PBEsol run on InAl5N6 in No. 8, -1% strain applied along the [100] axis (remark: doubtful) finished: hole mass (harmonic mean over directions) = 0.906 m_e
GFN1-xTB (tight binding) run on ordered Hf0.25Ti0.75O2 in No. 10, (001) plane strained biaxially by -0.5% finished: hole mass (harmonic mean over directions) = 0.814 m_e, energy relative to the unstrained cell = 0.360 meV/atom, mean in-plane stress, positive in tension = -1.162 GPa
PBEsol run on ordered Na2S0.5Se0.5 in No. 123, (001) plane strained biaxially by +1% (remark: doubtful) finished: hole mass (harmonic mean over directions) = 0.825 m_e
RPBE run on GaAl2P2As in No. 8 finished: hole mass (harmonic mean over directions) = 0.324 m_e
rVV10 run on Mo4SSe7 in Pm finished: hole mass (harmonic mean over directions) = 0.906 m_e
PBE+D3(BJ) run on ordered MoSe0.5Te1.5 in No. 156, (0001) plane strained biaxially by -1.5% finished: hole mass (harmonic mean over directions) = 2.600 m_e, energy relative to the unstrained cell = 5.950 meV/atom, mean in-plane stress, positive in tension = -2.741 GPa
TASK run on ordered In0.25Ga0.5Al0.25As in No. 8, uniaxially strained by +1.5% along [001], zero transverse strain finished: hole mass (harmonic mean over directions) = 0.190 m_e
PBE run on ordered Sn0.5Si0.5O2 in No. 20 finished: hole mass (harmonic mean over directions) = 4.083 m_e, shear modulus (Hill average) = 17.34 GPa, Young's modulus (Hill average) = 36.55 GPa, Poisson's ratio (Hill average) = 0.054, longitudinal speed of sound in a polycrystal = 3.317 km/s, transverse speed of sound in a polycrystal = 2.277 km/s
r2SCAN run on ordered Hf0.5Zr0.5NBr, two-dimensional crystal, uniaxially strained in-plane by +6%, normal to a shortest lattice vector, remaining dimensions unchanged finished: hole mass (harmonic mean over directions) = 1.443 m_e
TPSS run on Sc2InN3 in No. 164 finished: hole mass (harmonic mean over directions) = 0.408 m_e
PBE run on ordered CsTa0.5Nb0.5O3 in No. 123 (remark: doubtful) finished: hole mass (harmonic mean over directions) = 0.582 m_e
PBE run on SnCSi2O8 in No. 5, (001) plane strained biaxially by -2.25% (remark: doubtful) finished: hole mass (harmonic mean over directions) = 3.613 m_e
LDA run on Ge5Si3 in R3m, +0.75% uniaxial strain along [0001] finished: hole mass (harmonic mean over directions) = 0.106 m_e, energy relative to the unstrained cell = 0.604 meV/atom, uniaxial stress, positive in tension = 1.176 GPa
r2SCAN+rVV10 run on SiTe2 in Ibam (remark: doubtful) finished: hole mass (harmonic mean over directions) = 0.891 m_e
GLLB-SC run on GaB3N3P in Pmm2 (remark: doubtful) finished: hole mass (harmonic mean over directions) = 0.473 m_e
LDA run on AlN in No. 194 finished: hole mass (harmonic mean over directions) = 1.872 m_e